DFT results

## InGaZnO$_{4}$ (amorphous, quench rate = 270 K/ps), O atom (bonded to 2 In and 1 Zn at 1.86 to 2.06 Å), defect-free, quenched sample 4
LAK on r2SCAN geometries results
remark: such values missed their lab check; a learned potential made the glass
¹⁷O NMR quadrupolar coupling parameter C_Q: 4.90 MHz

## Si0.5Ge0.5(100)-(2×1), with one H on each dimer atom, reaction aniline → NHPh* + H* (by N-H scission, opening one of the surface's Si-Ge bonds), 1.22 nm² cell
HSE06-D3(BJ)//r2SCAN+rVV10 results
remark: r2SCAN+rVV10 missed its lab check on barriers; one random arrangement of the alloy
E$_{a}$ from the adsorbed state: 0.90 eV
TS energy relative to separated reactants: 0.39 eV

## silicon (Si), $\mathrm{Y_{Si}}$ center, charge +1, atom: Y with 8 Si at 2.69 to 3.34 Å, part of the defect
PBEsol ΔSCF on r2SCAN geometries results
remark: such values missed their lab check, which had only other elements; one k-point can split like atoms by about 0.3 eV; less sure, as charge may have moved towards the hole
Y 3d XPS chemical shift vs. Y on the Si site (q = -1): 0.48 eV

## an adlayer of atomic C on Si-terminated C54-TiSi2(111), 1.36 nm² cell
r2SCAN+rVV10//rev-vdW-DF2 results
remark: not checked against measurements
mean formation energy per adsorbate at 0.7 per nm², against CH$_{4}$(g) and H$_{2}$(g): 1.87 eV
mean formation energy per adsorbate at 4.4 per nm², against CH$_{4}$(g) and H$_{2}$(g): 1.74 eV

## F interstitial located at the Sigma 5 (310)[001] symmetric tilt boundary in fluorite NiSi$_{2}$, one solute atom per 0.92 nm²
PBEsol results
remark: not checked against measurements; the fracture surfaces are metastable; the cut leaves faces that lie above the crystal's plain ones
free-surface minus interface segregation energy per solute atom (Rice-Wang, negative = embrittling), with the most stable site on either fracture surface: -1.63 eV

## gas-phase reaction NH3 + SiCl(OSiH3)3 → HCl + Si(NH2)(OSiH3)3, second reactant: a molecular model of a chloride; surface modeled: silica
transition-state theory with Eckart tunneling on r2SCAN-D4//ωB97X-D3(BJ) results
remark: not checked against measurements
base-10 logarithm of the limiting high-pressure rate constant k$_{∞}$ in cm³ molecule⁻¹ s⁻¹ at 100 °C: -20.6
base-10 logarithm of the limiting high-pressure rate constant k$_{∞}$ in cm³ molecule⁻¹ s⁻¹ at 200 °C: -19.4
base-10 logarithm of the limiting high-pressure rate constant k$_{∞}$ in cm³ molecule⁻¹ s⁻¹ at 300 °C: -18.5
base-10 logarithm of the limiting high-pressure rate constant k$_{∞}$ in cm³ molecule⁻¹ s⁻¹ at 400 °C: -17.9

## Ru(0001) fully covered with fcc-site H, O atom (in HO4Ru; bonded to Ru; one of 2 alike) of reacted RuO4 (turned into HO4Ru (with H from the slab, on Ru)), coverage 0.99 per nm²
RPBE ΔSCF on r2SCAN+rVV10 geometries results
remark: not checked against measurements; other products may be lower
O 1s binding energy shift relative to O bonded to Ru in gas-phase RuO$_{4}$ (work function of the adsorbate-free surface added): -4.96 eV

## Zr–N bond cleavage in Zr(OH)$_{3}$-NH$_{2}$ (a cluster model of the oxidized zirconium nitride surface) by F⁻ in aqueous solution, 3 further explicit waters, etchant at 1 mol/L, a path on which the metal first binds the new group
DLPNO-CCSD(T)/CBS//B3LYP-D4 plus ωB97M-V/SMD solvation results
remark: this method missed its lab check; includes the metal's uptake of water; the metal may hold too few waters
relative Gibbs energy of the pre-reactive complex (25 °C, separated reactants as zero): -62.0 kJ mol⁻¹
ΔG‡(TS1) vs. separated reactants (Zr–F formation, 25 °C): -22.2 kJ mol⁻¹
ΔG of the intermediate vs. separated reactants (bond intact, new ligand other than H2O on the metal, 25 °C): -96.0 kJ mol⁻¹
ΔG(isolated reactants → transition state 2) for cleavage of the Zr–N bond at 25 °C: -53.0 kJ mol⁻¹
relative Gibbs energy of the post-reaction complex (25 °C, separated reactants as zero): -82.6 kJ mol⁻¹

## interstitial H near the interface of pseudomorphic Si$_{0.5}$Ge$_{0.5}$ on Si(001), 0.0 Å into the Si from interface 1, bonded to 1 Ge + 1 Si at charge +1, bonded to 1 Si at charge -1
r²SCAN results
remark: one site in one model; shallow levels aren't counted
thermodynamically stable charge state for E$_{F}$ at the Si$_{0.5}$Ge$_{0.5}$ valence band maximum: 1 e
equilibrium charge state with E$_{F}$ at the conduction band edge of Si$_{0.5}$Ge$_{0.5}$: -1 e

## Re substitution at Mo paired with a neighbouring H adatom, free-standing 2D 2H-MoS$_{2}$
HSE06 results
favoured charge state q for E$_{F}$ in the middle of the gap: 0.00 e
most positive thermodynamically stable charge: 2 e
stable charge state, min.: 0.00 e

## formation of MoOCl* and N* from MoONCl* on the Mo/N-terminated β-Mo$_{2}$N(001) slab
rev-vdW-DF2 results
d(Mo–N) at the transition state for the bond being cleaved: 3.26 Å
absolute value of the transition-state imaginary frequency, frozen slab: 90 cm-1
net Bader charge on the adsorbate in the activated complex: -1.51 e
ΔZPE‡ (forward): -0.02 eV

## gaseous TaF5(CO), name: carbonylpentafluorotantalum
PBE0-D3(BJ)//ωB97X-D3(BJ) results
remark: not checked against measurements
vertical ionization potential: 13.83 eV
IP_ad (cation rearranges during geometry optimization): 11.08 eV
E(neutral) − E(anion) with both at the neutral equilibrium geometry: 0.71 eV
AEA: 1.91 eV
anion VDE: 3.03 eV

## isolated neutral Fe–Sn diatomic system, lowest electronic state found, head-on collision, by centre-of-mass energy
scalar-relativistic MP2 results
remark: not checked against measurements; less sure, as one determinant describes the pair poorly
classical turning point at 1 eV: 1.991 Å
classical turning point at 3 eV: 1.843 Å
classical turning point at 10 eV: 1.622 Å
classical turning point at 100 eV: 1.104 Å
classical turning point at 300 eV: 0.853 Å

## amorphous In-Ga-Zn oxide (In:Ga:Zn = 4:2:3), O atom (bonded to 2 In and 2 Zn; to 3 In without the defect; 2.44 Å from the defect) at an O vacancy holding two H (charge 0; as two H on metals; the missing O was bonded to 4 In; nearest metals In at 2.1 Å, In at 2.2 Å, In at 2.6 Å, In at 2.6 Å and In at 3.3 Å)
LAK on r2SCAN geometries results
remark: such values missed their lab check; a learned potential made the glass
¹⁷O NMR quadrupolar coupling parameter C_Q: 2.03 MHz

## a free-standing (001) film of 6 cation layers cut from polar orthorhombic (Pca21) Hf0.5Zr0.5O2, polar axis c, Hf and Zr in alternate planes, 1×2 cell, with 1 × (F⁻ added on the positive face and O replaced by F on the negative face) per 53 Å² cell
one-shot HSE06 on r2SCAN+rVV10 orbitals and geometries results
remark: this method missed its lab check; the k-mesh can miss a band edge
ionization energy from the bulk VBM at the positive polar surface: 8.84 eV
bulk-based ionization potential (IP) of the negative polar face: 8.93 eV

## monoclinic ZrO2 [P21/c], Rh on Zr's site, charge -1, atom: Zr with 7 O at 2.06 to 2.30 Å, 3.6 Å from the defect
r2SCAN ΔSCF results
remark: such values missed their lab check, which had only other elements
binding-energy shift of the Zr 3d photoemission peak from its position in the defect-free material: -0.41 eV
initial-state term of ΔE$_{B}$(Zr 3d) (defective minus perfect crystal): -0.36 eV
core-hole screening component of the zirconium 3d XPS chemical shift vs. the defect-free crystal: -0.05 eV

## substitutional Ni impurity at a lattice site 2.3 Å beneath the (111) surface of Pt
r2SCAN+rVV10 on rescaled rev-vdW-DF2 geometries results
remark: the same calculation in rev-vdW-DF2 missed its lab check on pure metals; magnetic, but relaxed without spin
energy of substituting an atom from ferromagnetic solid nickel for platinum, with the removed atom going to solid platinum: -0.21 eV

## single Ir atom on suspended single-layer 1T-PtSe$_{2}$ with one V_Se in the top face, at the transition state for passing through
r2SCAN+rVV10 results
vertical displacement from the sheet midplane, upward positive: -2.46 Å
atoms-in-molecules (AIM) charge on Ir: 0.06 e
nearest-neighbour Ir–Se distance: 2.37 Å
nearest-neighbour Ir–Pt distance: 2.84 Å
E$_{def}$ of the sheet: 1.39 eV

## gaseous Sn(iPr)(NMe2)3, name: tris(dimethylamido)(isopropyl)tin
ωB97X-D3(BJ) results
Sn–C distance (center to ligand): 2.134 Å
length of the shortest bond between central Sn and ligand N: 2.009 Å
longest center-to-ligand Sn–N distance: 2.020 Å
minimum C-Sn-N angle: 110 deg
widest C–Sn–N angle: 116 deg
smallest ∠(N–Sn–N): 102 deg

## monoclinic (P21/c) HfO2 with Si on 12.5% of the cation sites, with the dopants filling adjacent cation planes in turn, normal to the polar phase's a axis, stress-free, Hf28Si4O64 cell
r2SCAN+rVV10 results
β angle: 99.5 deg
volume per cation site: 33.66 Å^3

## the gas-phase dissociative ionization e⁻ + MoOCl(NEtMe) → MoO(NEtMe) + Cl⁺ + 2 e⁻
PBE0-D3(BJ)//ωB97X-D3(BJ) results
remark: not checked against measurements; a ground state's spin is unsure
thermochemical threshold at 0 K: 17.38 eV

## Cu adatom on bare GaN(10$\bar{1}$0)
transition-state theory on r2SCAN+rVV10 results
remark: this method missed its lab check on barriers; a lower route may have been missed
hopping rate per path in the second easiest direction at 25 °C: 2.8e-09 s⁻¹
hopping rate per path in the second easiest direction at 100 °C: 6.4e-05 s⁻¹
hopping rate per path in the second easiest direction at 250 °C: 5.9 s⁻¹
hopping rate per path in the second easiest direction at 400 °C: 3400 s⁻¹

## Si(001)/SiO$_{2}$/HfO$_{2}$ structure with lanthanum incorporated in the gate dielectric, Si atom (bonded to 3 Si at 2.35 to 2.40 Å; 0.0 Å from the defect's centre; 0.4 Å into the Si from the Si/SiO2 interface at the channel's upper face) at a Si dangling bond (backed by three Si) (charge -1; 0.4 Å into the Si from the Si/SiO2 interface at the channel's upper face) in a stack
HSE06 ΔSCF results
remark: atoms' shifts narrowly missed their lab check; one small model of the interface; the frozen core made Si's shifts 12% too large in test molecules
ΔE$_{B}$(Si 2p) referenced to the mean E$_{B}$ inside the Si without the defect: -1.41 eV

## a-HfO$_{2}$ (6.7 OH/nm²), reaction O-[C4H12NSi]* + Hf(NMe2)4 → O-Hf(NMe2)3* + [C4H12NSi]NMe2 (Hf(NMe2)4 = tetrakis(dimethylamido)hafnium) at a full inhibitor layer of bis(dimethylamino)dimethylsilane (bound by SiMe2(NMe2)2 + H* → SiC4H12N* + C2H7N; 1.7 per nm²), less one molecule per cell,, 1.19 nm² cell
HSE06-D3(BJ)//r2SCAN+rVV10 results
remark: not checked against measurements; one patch of a glass that a learned potential made; other bonds change too; the separated products may be too high
reaction energy from the separated reactants to the separated products: -0.36 eV

## aqueous-phase Y–O bond breaking by the HF$_{2}$⁻ anion in yttrium silicate modeled by the Y(OH)$_{2}$(H$_{2}$O)-OSi(OH)$_{3}$ cluster, 3 further explicit waters, etchant at 1 mol/L, a path on which the metal first binds the new group
ωB97M-V/SMD//B3LYP-D4 results
remark: this method missed its lab check; includes the metal's uptake of water; the metal may hold too few waters; forms with a further bridge, which can be much lower, were left out
electronic complexation energy (reactant complex minus separated reactants): -161.5 kJ mol⁻¹
TS1 electronic energy relative to the free reactants (Y-F bond forms): -158.4 kJ mol⁻¹
relative electronic energy of IM1 with the bond uncleaved and a new non-water group on the metal center (separated reactants as zero): -182.9 kJ mol⁻¹
electronic energy of TS2 (Y–F bond formation) relative to separated reactants: -159.2 kJ mol⁻¹
electronic energy of the second intermediate (bond intact, new non-water ligand on the metal) relative to separated reactants: -200.2 kJ mol⁻¹
electronic energy of TS3 (2 H transfers) relative to the separated reactants: -155.8 kJ mol⁻¹

## gas-phase dissociative electron attachment e⁻ + FeCpH → FeCp + H⁻
r2SCAN-D4//ωB97X-D3(BJ) results
remark: not checked against measurements; a ground state's spin is unsure
thermochemical threshold at 0 K: 2.41 eV

## Σ5 (210)[001] symmetric tilt grain boundary in bcc W
RPBE results
remark: not checked against measurements
W$_{sep}$: 4.53 J/m2

## a 3-atom Ti cluster on bare MgO(100), lowest flat-lying form
r2SCAN+rVV10 results
shortest Ti-Ti distance in the cluster: 2.39 Å
nearest-neighbor distance to a surface O atom: 2.01 Å
sum of the Bader charges of the cluster atoms: 0.11 e
cluster-projected net spin moment, Hirshfeld scheme: 2.0 μB
cluster–support adhesion energy, E$_{adh}$ (gas-phase cluster fixed in the adsorbed geometry as reference, positive for binding): 4.02 eV

## amorphous In-Ga-Zn oxide (In:Ga:Zn = 1:1:2), O atom (neighbours Ga at 1.85 Å (which has 4 O), Zn at 1.96 Å (4 O), Zn at 2.06 Å (4 O), In at 2.27 Å (6 O); 2.86 Å from the defect) at an O vacancy (charge +2; the missing O was bonded to 1 In, 1 Ga and 2 Zn; nearest metals Zn at 2.4 Å, In at 2.4 Å, Zn at 2.6 Å, Ga at 2.8 Å and Ga at 3.6 Å), 1 eV broadening, energy scale calibrated to ZnO's measured peak
r2SCAN with half a core hole results
remark: such values missed their lab check; a learned potential made the glass; includes a lasting rearrangement of the glass
photon energy at which the O K-edge absorption cross section first reaches 0.25 Mb: 531.81 eV
O K-edge XAS centroid (528–548 eV): 539.05 eV
E$_{peak}$ (O K-edge XAS, peak 1 of 5): 533.8 eV
position of the 2nd of 5 oxygen K-edge absorption peaks: 537.1 eV
energy position of peak 3 of 5 in the O K-edge absorption spectrum: 538.4 eV
position of the 4th of 5 absorption peaks at the O K edge: 543.1 eV

## the aqueous cleavage of the Si-O bond of Si(OSiH3)2(OH)-OSiH3 (a cluster model of SiO2) by OH⁻ with N(CH3)4⁺, 3 further explicit waters, etchant at 1 mol/L, its parts already together, associative path
ωB97M-V/C-PCM//B3LYP-D4 results
remark: this method missed its lab check
relative Gibbs energy of the pre-reactive complex (25 °C, separated reactants as zero): -31.6 kJ mol⁻¹
free energy of TS1 (Si–O formation with H transfer) relative to the isolated reactants at 25 °C: 35.7 kJ mol⁻¹
Gibbs energy of the addition intermediate at 25 °C measured from the isolated reactants: -16.1 kJ mol⁻¹
ΔG(isolated reactants → transition state 2) for cleavage of the Si–O bond at 25 °C: 7.5 kJ mol⁻¹
relative Gibbs energy of the post-reaction complex (25 °C, separated reactants as zero): -25.0 kJ mol⁻¹

## gallium zinc oxide (amorphous, 1 Ga per 1 Zn), O atom (neighbours Ga at 1.80 Å (which has 3 O), Zn at 1.87 Å (4 O), Zn at 1.94 Å (4 O); 1.63 Å from the defect) at an O vacancy (charge +1; the missing O was bonded to 1 Ga and 2 Zn; nearest metals Ga at 1.5 Å, Zn at 2.1 Å, Zn at 2.2 Å, Ga at 2.9 Å and Ga at 3.2 Å)
LAK on r2SCAN geometries results
remark: a learned potential made the glass; this form is never the stable one in HSE06
s-like net spin within the atom's PAW radius: 0.007 electrons
p spin population ρ$_{p}$ inside the atom's PAW sphere: 0.066 electrons

## gas-phase reaction TiCp2(NMe2)2 → TiCp2(NMe2) + NMe2
ωB97M(2)//PBE0-D3(BJ) results
remark: not checked against measurements
ΔH$_{diss}$(298 K) of the bond: 198.4 kJ mol⁻¹